DFT-r2SCAN gives a neutral missing indium atom (v_In) (10-fold site) in In5Pt in I4/mcm (supercell of 24 atoms) (remark: doubtful) a density of states within about 0.4 eV of the Fermi level of 0.377 states/eV per atom.

DFT-HSE06 predicts that a neutral missing tantalum atom (v_Ta) in Cr2WTa in Fm-3m (supercell of 32 atoms) has a density of states within about 0.4 eV of the Fermi level of 0.498 states/eV per atom.

SOGGA predicts that infinite-layer CuSrO2 has a density of states within about 0.4 eV of the Fermi level of 0.215 states/eV per atom.

DFT-r2SCAN predicts that a cadmium dopant on a gallium site (Cd_Ga) in Ga2Fe6B in P31m (substitution level 1/6) has a density of states within about 0.4 eV of the Fermi level of 0.469 states/eV per atom, a spin polarisation near the Fermi level of -55.59 %, a net spin moment of the cell of 45.96 μB and a largest spin moment on one atom of 2.811 μB.

HISS gives Ga6Sr in P4/nbm a density of states within about 0.4 eV of the Fermi level of 0.186 states/eV per atom.

DFT-r2SCAN gives a scandium dopant on an yttrium site (Sc_Y) in AlZnCuY3Mg3 in P-6 (substitution level 1/9) a density of states within about 0.4 eV of the Fermi level of 0.679 states/eV per atom.

r2SCAN+SOC predicts that Pd4Hf3Ge2Si2 in C2/m has a density of states within about 0.4 eV of the Fermi level of 0.297 states/eV per atom.

SOGGA gives a tungsten dopant on a scandium site (W_Sc) in ScS in P63/mmc (substitution level 1/16) a density of states within about 0.4 eV of the Fermi level of 0.448 states/eV per atom.

DFT-PBEsol gives a neutral interstitial boron atom (B_i) in CrNb2 in I4/mmm (supercell of 27 atoms) a density of states within about 0.4 eV of the Fermi level of 0.928 states/eV per atom.

DFT-HSE06 gives A15 SnV3 a density of states within about 0.4 eV of the Fermi level of 0.875 states/eV per atom.

r2SCAN+SOC predicts that Cu2AuPdLu4 in Pm has a density of states within about 0.4 eV of the Fermi level of 0.618 states/eV per atom.

DFT-PBEsol predicts that a vanadium dopant on an aluminum site in AlFe in Pm-3m (substitution level 1/16) has a density of states within about 0.4 eV of the Fermi level of 1.102 states/eV per atom, a spin polarisation near the Fermi level of -53.44 % and a largest spin moment on one atom of 0.739 μB.

DFT-HSE06 gives Zn2PdBa in Cmcm a density of states within about 0.4 eV of the Fermi level of 0.410 states/eV per atom.

DFT-r2SCAN gives a chromium dopant on an iron site (Cr_Fe) (site 2 of 5) in CoFe7B4 in Amm2 (substitution level 1/21) a density of states within about 0.4 eV of the Fermi level of 0.515 states/eV per atom, a spin polarisation near the Fermi level of -38.08 %, a net spin moment of the cell of 51.12 μB and a largest spin moment on one atom of 2.704 μB.

DFT-HSE06 gives a neutral molybdenum antisite on the ruthenium site (Mo_Ru) (8-fold site) in AlCuRu4Mo2 in R-3m (supercell of 32 atoms) a density of states within about 0.4 eV of the Fermi level of 0.265 states/eV per atom.

DFT-HSE06 gives a neutral missing gallium atom (v_Ga) (8-fold site) in Ga6Ag in P4/mmm (supercell of 28 atoms) a density of states within about 0.4 eV of the Fermi level of 0.340 states/eV per atom.

DFT-PBEsol gives a niobium dopant on a tantalum site (Nb_Ta) in Cu2Ta in P6/mmm (substitution level 1/12) a density of states within about 0.4 eV of the Fermi level of 0.328 states/eV per atom.

DFT-HSE06 predicts that a neutral titanium self-interstitial (Ti_i) in Ti4P3 in I-43d (supercell of 28 atoms) has a density of states within about 0.4 eV of the Fermi level of 0.451 states/eV per atom.

DFT-HSE06 predicts that a neutral missing oxygen atom (v_O) (next to 2 Ti) in Ti2NbSr3O9 in P-3m1 (supercell of 30 atoms) has a density of states within about 0.4 eV of the Fermi level of 0.206 states/eV per atom.

HSE12s predicts that Al2Rh3W in P4/mmm has a density of states within about 0.4 eV of the Fermi level of 0.236 states/eV per atom.

rVV10 gives Hf3VS4Se4 in Pm a density of states within about 0.4 eV of the Fermi level of 0.339 states/eV per atom, a spin polarisation near the Fermi level of 71.65 % and a largest spin moment on one atom of 1.201 μB.

DFT-r2SCAN gives a lanthanum dopant on an yttrium site (La_Y) in TaYN2 in R-3m (substitution level 1/7) a density of states within about 0.4 eV of the Fermi level of 0.328 states/eV per atom.

DFT-PBEsol predicts that Ni4SrO8 in R-3m has a density of states within about 0.4 eV of the Fermi level of 0.645 states/eV per atom, a spin polarisation near the Fermi level of 45.57 % and a largest spin moment on one atom of 0.990 μB.

HISS predicts that a neutral missing palladium atom (v_Pd) (site 2 of 5) in AuPd14Mn in P4/mmm (supercell of 32 atoms) has a density of states within about 0.4 eV of the Fermi level of 0.444 states/eV per atom, a spin polarisation near the Fermi level of -57.09 %, a net spin moment of the cell of 18.43 μB and a largest spin moment on one atom of 4.549 μB.